DFT results

| formula | symmetry | case | functional | remark | result |
|---|---|---|---|---|---|
| Tl3VSe4 | I-43m | Si on V's site, in the growth that favours it most | r2SCAN+rVV10 with HSE06 band edges | further charges may be stable | formation energy with Fermi level in mid gap 0.12 eV |
| Ti2Al0.75Sn0.25C | No. 194 | randomly substituted solid solution | DFT (r2SCAN) | - | energy of formation -0.81 eV per atom |
| ordered inverse spinel zinc orthostannate | No. 91 | point defect V_Sn, at the defect's most favorable μ limit | r2SCAN with HSE06 band edges | further charges may be stable | formation energy with Fermi level at valence band top (charge -3) 12.59 eV; formation energy with Fermi level at valence band top (charge -4) 15.55 eV |
| RbCu4Se3 | No. 123 | point defect V_Cu⁰, at the Cu-rich extreme | DFT (r2SCAN) | - | unrelaxed formation energy 0.34 eV; change of net moment 0.0 μB |
| Na2PbI4 | No. 65 | point defect Eu_Na, at the defect's most favorable μ limit | r2SCAN+rVV10 with HSE06 band edges | - | formation energy with Fermi level at valence band top (charge +1) -1.52 eV; formation energy with Fermi level at valence band top (charge 0) 1.55 eV; formation energy with Fermi level at valence band top (charge -1) 4.33 eV; formation energy with Fermi level at valence band top (charge -2) 7.61 eV; formation energy with Fermi level at valence band top (charge -3) 11.29 eV; formation energy with Fermi level at valence band top (charge -4) 15.01 eV |
| hexagonal lanthanum(III) oxide | - | (O_i + Ge_La) complex | DFT (r2SCAN) | - | metastable transition level above valence band (+1/0) 1.26 eV; metastable transition level above valence band (0/-1) 0.61 eV; metastable transition level above valence band (-1/-2) 3.85 eV |
| CdGa4As4Se | R3m | interstitial H, in the growth that favours it most | r2SCAN with HSE06 band edges | - | formation energy with Fermi level in mid gap 1.68 eV |
| spinel CdSc2Se4 | - | (100) surface plane, outermost layer a half-occupied layer of Cd, subsurface 2 Se, from the bulk band edges | r2SCAN+rVV10 | - | electron affinity 5.03 eV |
| Ti2IrSe6 | No. 12 | - | r2SCAN+rVV10 | - | layer thickness between outermost nuclei 3.25 Å; layer spacing in the crystal 6.32 Å; shortest contact between layers 3.69 Å |
| CaMg(AsO4)F | No. 15 | point defect Mn_Mg | hybrid DFT (HSE06) | - | transition level above valence band (+2/+1) 1.19 eV; transition level below conduction band (+2/+1) 5.12 eV; transition level above valence band (+1/0) 2.73 eV; transition level below conduction band (+1/0) 3.58 eV |
| IrIn3 | No. 62 | (011) surface plane, outermost layer In, subsurface In and Ir | DFT (r2SCAN) | - | tensile surface stress averaged over directions 1.1 N/m |
| CsCl-type YbZn | - | (100) surface plane, outermost layer Yb, subsurface Zn | DFT (r2SCAN) | - | work function 3.11 eV |